DFT results

* zinc blende ZnSe (F4̄3m, cubic), Co replacing Zn (Co_Zn): r²SCAN with HSE06 band edges (remark: further charges may be stable) (0/1-) level relative to the valence band maximum 2.21 eV, (0/1-) level's depth below the conduction band minimum 0.20 eV
* trigonal Cu₂ScInO₄ (P3̄m1, trigonal), vacant O site (Va_O), site 2d at 1/3 2/3 0.41, in the growth that favours it most: r²SCAN with HSE06 band edges (remark: further charges may be stable) defect formation energy at the valence band maximum (q = 0) 2.57 eV
* orthorhombic LiZn(CO₃)(OH) (Pmn2₁, orthorhombic), (100) facet, LiZn(CO3)(OH)-terminated, with LiZn(CO3)(OH) beneath, from the bulk band edges: HSE06 electron affinity (EA) 1.86 eV
* wurtzite-stannite Cu₂ZnGeS₄(010) surface, Cu₂S₂-terminated, with ZnGeS₂ beneath: r2SCAN average surface stress (f_xx + f_yy)/2 (positive in tension) -0.1 N/m
* BaZr₀.₅Nb₀.₅O₃ (Pm3̄m, cubic), random alloy: r2SCAN heat of formation -3.34 eV atom⁻¹
* tetragonal Ga₂TeSe₄ (I4/m, tetragonal), Br replacing Se (Br_Se): r²SCAN+rVV10 with HSE06 band edges free-to-bound emission linewidth at 300 K (hole capture in charge state 0) 0.47 eV
* monoclinic BaZn₂(AsO₄)₂ (P2₁/c, monoclinic), Ba antisite on the Zn site (Ba_Zn), site 4e at 0.43 0.08 0.72: r²SCAN with HSE06 band edges unpaired electron number in the q = +1 state 1, unpaired electron number in the q = 0 state 0.00
* cubic Cd₄Al₆MoO₁₆ (I4̄3m, cubic), self-trapped hole: r2SCAN energy gain upon self-trapping 0.94 eV, height of the level above the top of the valence band 2.24 eV, lattice deformation energy 1.30 eV, migration barrier 0.25 eV
* rhombohedral Hf₈C₄N(101̄1) surface (R3̄m, rhombohedral), terminated by 4 Hf, with C₂N beneath: r2SCAN vacuum work function 4.59 eV
* monoclinic Pb₂CdO₂BrCl (Cm, monoclinic): r²SCAN+rVV10 d_interlayer (bulk) 6.54 angstrom, distance of closest approach between atoms of different layers 3.60 angstrom
* Y3CuGeSe7 (P63), Sb on Ge's site: r²SCAN with HSE06 band edges free-to-bound emission linewidth at 300 K (hole capture in charge state 0) 0.30 eV
* trigonal LaGaTeO₆(101̄1) surface (P3̄1c, trigonal), terminated by half a layer of La, with O beneath, from the bulk band edges: r2SCAN electron affinity (EA) 2.53 eV
* MnP2O6 (C2/c), (11-1) surface, ending in O (out of P2O2) over P (out of PO), O (out of MnO), O, O and 2 O, from the bulk band edges: r²SCAN+U electron affinity (EA) 3.72 eV
* orthorhombic YPdAu₂(010) surface (Pmmn, orthorhombic), YPd-terminated, with 2 Au beneath: r2SCAN vacuum work function 2.91 eV
* triclinic C₁₀H₁₄Cd₂Cl₄CuN₄O₈ (P1̄, triclinic): r²SCAN+rVV10 d_NN(Cd–O) 2.40 angstrom, d_NN(Cd–Cl) 2.56 angstrom
* orthorhombic BiSbSe₃ (Pnma, orthorhombic), Te replacing Sb (Te_Sb): HSE06 (1+/1-) level relative to the valence band maximum 1.17 eV, (1+/1-) level's depth below the conduction band minimum 0.16 eV
* Th2O(PO4)2 (Cmce), O vacancy, site 4a at 0 0 0: HSE06 (2+/1+) level relative to the valence band maximum 3.72 eV, (2+/1+) level's depth below the conduction band minimum 3.23 eV, (1+/0) level relative to the valence band maximum 5.42 eV, (1+/0) level's depth below the conduction band minimum 1.53 eV, (0/1-) level relative to the valence band maximum 6.55 eV, (0/1-) level's depth below the conduction band minimum 0.40 eV
* monoclinic Sc₂Se₂S(101̄) surface (C2/m, monoclinic), Sc₂Se₂S-terminated, with Sc₂Se₂S beneath: r2SCAN average surface stress (f_xx + f_yy)/2 (positive in tension) 1.1 N/m
* tetragonal AgGaSiSe₄ (I4̄, tetragonal), Sr replacing Ag (Sr_Ag): r²SCAN+rVV10 with HSE06 band edges (1+/1-) level relative to the valence band maximum 2.02 eV, (1+/1-) level's depth below the conduction band minimum 0.62 eV
* alpha-CeIr₂Si₂(101) surface, Si-terminated, with Ir beneath: r2SCAN outward relaxation of surface Si atoms relative to the slab center 0.10 angstrom
* MgSO4·H2O (C2/c), O vacancy, site 4e at 0 0.88 0.25, in the growth that favours it most: r²SCAN with HSE06 band edges (remark: further charges may be stable) defect formation enthalpy with the Fermi energy at midgap 2.13 eV
* rhombohedral Sc₆WO₁₂ (R3̄, rhombohedral), Mn replacing Sc (Mn_Sc): r²SCAN with HSE06 band edges (remark: further charges may be stable) photoluminescence linewidth at 300 K for recombination of a conduction-band electron with the defect in charge state +1 0.73 eV
* tetragonal Zn₅SeS₄(1110) surface (I4̄m2, tetragonal), Zn₅SeS₄-terminated, with Zn₅SeS₄ beneath, from the bulk band edges: HSE06 ionization energy 6.58 eV
* monoclinic Sc₂GeTe₄(100) surface (C2/m, monoclinic), terminated by half a layer of Ge, with Te beneath: r²SCAN+rVV10 average surface stress (f_xx + f_yy)/2 (positive in tension) 0.2 N/m
* orthorhombic MgZn₃O₄ (Pmn2₁, orthorhombic), N replacing O (N_O), site 2a at 0 0.17 0.62, in the growth that favours it most: r²SCAN with HSE06 band edges (remark: further charges may be stable) defect formation enthalpy with the Fermi energy at midgap 2.64 eV
* monoclinic La₂Ti₄O₁₁(100) surface (C2/c, monoclinic), O-terminated, with La beneath: r2SCAN outward relaxation of surface O atoms relative to the slab center 0.09 angstrom
* Mn3Pt (P-4m2): r2SCAN heat of formation -0.47 eV atom⁻¹
* tetragonal SnGeO₄ (I4₁md, tetragonal), Cl replacing O (Cl_O), site 8b at 0 0.19 0.73: HSE06 (1+/0) level relative to the valence band maximum 3.04 eV, (1+/0) level's depth below the conduction band minimum 0.01 eV
* Ge2Sb2Te5 (P-3m1): HSE06 calculated single-layer band gap 1.01 eV
* tetragonal Ti₅RhSb₂(110) surface (I4/mcm, tetragonal), terminated by half a layer of Ti₂Sb₂, with 2 Ti beneath: r2SCAN vacuum work function 4.12 eV
* monoclinic HfZrO₄ (Pc, monoclinic), W–Y defect pair (W_Hf–Y_Hf), an ordered alloy: HSE06 (remark: some electrons of W_Hf–Y_Hf(-5) may be the host's own; W_Hf–Y_Hf(-5) may not be converged) net magnetic moment of the defect with charge -5 0 Bohr magnetons
* tetragonal Zr₂N (P4₂/mnm, tetragonal): r2SCAN volume 16.1 Å³ per atom